DFT results

[HSE03] Ir4 Sb4 Sc1 Ta2 Y1 in Pm, monoclinic: calculated electronic band gap = 1.21 eV